DFT results

With r2SCAN meta-GGA, we obtain for trigonal Tl₃InSb₂Te₂Se₄ in P3̄m1 a volume per atom of 30.0 A^3/atom.